First-principles data

| Compound | Space group | System | Method | Remark | Result |
|---|---|---|---|---|---|
| cubic molybdenum | Im$\bar{3}$m | substitutional-interstitial Ta-N pair (Ta on the Mo site), cell with 108 lattice sites, defect–defect distance 2.19 Å, 4 bridging host atoms, N 5-fold coordinated to Mo | r2SCAN meta-GGA | - | shortest N-Mo interatomic distance 1.94 Å |
| surface decomposition Al(CH$_{2}$CHCH$_{2}$)* → Al* + CH$_{2}$CHCH$_{2}$* on NiAl(100) terminated by aluminum | - | - | rev-vdW-DF2 | this method missed its lab check; the saddle has no imaginary mode on a rigid slab; the barrier may be too low, as DFT didn't follow the whole path | activation barrier relative to the adsorbed reactant 0.30 eV |
| added W atom in a-Al$_{3}$O$_{3}$N | - | E$_{F}$ at midgap | HSE06 on r2SCAN geometries | not checked against measurements; a learned potential made the glass; a higher charge may be more stable | thermodynamically stable charge state 3 e |
| amorphous Ga-Zn-O with Ga:Zn = 2:1 | - | O atom (bonded to 2 Ga and 1 Zn; 3.59 Å from the defect) at an O vacancy (charge 0; the missing O was bonded to 2 Ga and 1 Zn; nearest metals Ga at 1.6 Å, Zn at 1.8 Å, Ga at 2.3 Å, Ga at 2.5 Å and Zn at 3.4 Å) | r2SCAN meta-GGA | such values missed their lab check; a learned potential made the glass | ¹⁷O QCC (C_Q) 5.50 MHz; asymmetry parameter η of the electric field gradient tensor 0.33 |
| 6-layer stack of BN in Ab Bc Ca Ab Ca Bc stacking | - | stacking notation starts at the bottom, capitals mark anions | DFT-LDA | not checked against measurements | electrostatic potential offset of layer 2 relative to layer 1 (averaged over each layer's atoms, layers labelled from the bottom) 163.4 mV; electrostatic potential offset of layer 3 relative to layer 2 (averaged over each layer's atoms, layers labelled from the bottom) 147.9 mV; electrostatic potential offset of layer 4 relative to layer 3 (averaged over each layer's atoms, layers labelled from the bottom) 141.7 mV; electrostatic potential offset of layer 5 relative to layer 4 (averaged over each layer's atoms, layers labelled from the bottom) -141.8 mV; electrostatic potential offset of layer 6 relative to layer 5 (averaged over each layer's atoms, layers labelled from the bottom) -163.5 mV |
| amorphous In-Ga-Zn-O (In:Ga:Zn = 4:1:1) | - | O atom (bonded to 1 In and 3 Zn; 3.38 Å from the defect) at an O vacancy with one H 4.2 Å away (charge -1; as H on metal; the missing O was bonded to 1 In and 2 Ga; the metals nearest to the vacant site are Zn at 1.7 Å, In at 1.8 Å, In at 2.3 Å, In at 2.4 Å and Ga at 3.5 Å) | HSE06 on r2SCAN geometries | such values missed their lab check; a learned potential made the glass; metals trap two of the electrons, and in HSE06 such forms are almost never as stable as charge +1 | ¹⁷O QCC (C_Q) 1.26 MHz |
| magnesia | - | Al–Ga defect pair (Al$_\text{Mg}$–Ga$_\text{Mg}$), charge 0, atom: Al with 6 O at 1.93 to 2.00 Å, part of the defect | r2SCAN ΔSCF | such values missed their lab check, which had only other elements | Al 2p XPS chemical shift vs. Al on the Mg site (q = +1) -0.48 eV; initial-state term of ΔE$_{B}$(Al 2p) (reference: Al on the Mg site, defect charge +1) -0.43 eV; final-state component of the Al 2p CLS (vs. Al_Mg with q = +1) -0.05 eV |
| Pt(111)/w-Al$_{0.67}$Sc$_{0.33}$N(0001)/Pt(111) capacitor in short circuit | - | 8 cation planes thick, ordered alloy with zigzag chains of the rarer cation, fcc Pt strained to fit the film, abrupt single-domain model, with Ru in place of the metal of the electrode's first plane at its top interface, at the bottom electrode | LDA on r2SCAN+rVV10 geometries | the same calculation in r2SCAN+rVV10 missed its lab check; an electrode reconstructed; includes any change in the interface's bonding | electron barrier with polarization pointing away from the electrode minus that with it pointing toward the electrode -0.38 eV |
| single Cl adatom on clean InP(110) | - | - | transition-state theory on PBEsol with r2SCAN+rVV10's prefactor | the same calculation in r2SCAN+rVV10 missed its lab check on barriers | rate constant k$_{hop}$(25 °C) per path, easiest direction 3.2e+07 s⁻¹; rate constant k$_{hop}$(100 °C) per path, easiest direction 2.8e+08 s⁻¹; rate constant k$_{hop}$(250 °C) per path, easiest direction 3.5e+09 s⁻¹; rate constant k$_{hop}$(400 °C) per path, easiest direction 1.4e+10 s⁻¹ |
| Si$_{3}$H$_{8}$* → SiH$_{3}$SiH$_{2}$SiH$_{2}$* + H* over Si-terminated Mo$_{3}$Si(110) in the presence of 3.7 PF$_{3}$ per nm² | - | slab cell with a surface area of 1.35 nm² | r2SCAN+rVV10//rev-vdW-DF2 | not checked against measurements; the layer rearranges into a higher form than its reference, and a lower one may exist | reaction energy at infinite separation of the adsorbed species -0.23 eV |
| SiH3CH3 adsorbed on Ni/Si-terminated NiSi(111) precovered with 1.9 (Cp) per nm² | - | 1.54 nm² cell | rev-vdW-DF2 | this method missed its lab check on clean surfaces; an adsorbed state may be short-lived | surface binding energy of the adsorbate, E$_{b}$ (negative if bound) -0.37 eV |
| gallium(III) nitride | - | As–Be defect pair (As$_\text{N}$–Be$_\text{Ga}$), lowest-energy configuration for each charge state | HSE06 hybrid DFT | not checked against measurements | Ω$_{rel}$ for q = +1 with E$_{F}$ at the valence-band maximum 9.0 Å³; relaxation volume (charge state +1, electron reservoir at the CBM) 15.1 Å³; gradient of formation energy against tensile biaxial strain, (001) plane, charge +1, p-type limit (E$_{F}$ at VBM) -117 meV/%; minimum ∂E$_{form}$/∂ε over orientations, uniaxial tension along [100] with lateral relaxation, charge state +1, Fermi level at E$_{v}$ -137 meV/%; upper limit over orientations of the formation energy vs. tensile strain slope, uniaxial stress along [100], charge +1, Fermi energy at the valence band edge 78 meV/% |
| substitutional Ir at a lattice site 4.0 Å below the ferromagnetic Co(0001) surface | - | - | r2SCAN+rVV10 on rescaled rev-vdW-DF2 geometries | the same calculation in rev-vdW-DF2 missed its lab check on pure metals | E$_{f}$(Ir_Co) vs. solid Ir and FM bulk Co 0.02 eV |
| amorphous InGaZnO$_{4}$ with 6.9 OH groups/nm² | - | surface Ga atom (bonded to 3 O, and to N of the adsorbate; 1.1 Å below the adsorbate-free surface's top heavy atom) beside the adsorbed product of the step O-Zr(C5H5)(NMe2)2* + H2O → O-Zr(C5H5)(NMe2)(OH)* + HNMe2 (earlier: ZrCp(NMe2)3 binds at O-H and loses NMe2 as HNMe2), θ = 0.86 nm⁻² | HSE06 ΔSCF on r2SCAN+rVV10 geometries | its lab check passed, but had no case like this; one small patch, and a learned potential made the glass; the surface is metastable, as it has a lower form; the product may have lower forms | Ga 2p3/2 CLS relative to the substrate component 0.21 eV |
| second intermediate in the aqueous cleavage of the Si-O bond of Si(OH)2-O in the ring Si(OH)2O(SiH2O)3 (a cluster model of SiO2) by H2PO4⁻ | - | 3 further explicit waters, etchant at 1 mol/L, associative path; at this point: adduct | ωB97M-V/SMD//B3LYP-D4 | - | Wiberg bond index of the Si–O bond to the leaving group 0.32; central Si atomic charge (IAO) 1.86 e; IAO atomic charge on the departing O atom -0.85 e |
| polar orthorhombic HfO$_{2}$ (space group Pca2_1) with 12.5% of the cations replaced by Al and 6.25% by Mo | - | stress-free, one Hf$_{26}$Al$_{4}$Mo$_{2}$O$_{64}$ SQS, monodomain, 1 = long axis, 3 = polarization direction with fluorite as the nonpolar reference | r2SCAN+rVV10 | not checked against measurements; uncertain, as one strain is very soft | piezoelectric strain constant d$_{33}$ -2.8 pm/V; piezoelectric strain constant d$_{31}$ -11.8 pm/V; piezoelectric strain constant d$_{32}$ -2.0 pm/V; piezoelectric strain constant d$_{15}$ -12.4 pm/V; piezoelectric strain constant d$_{24}$ 6.9 pm/V |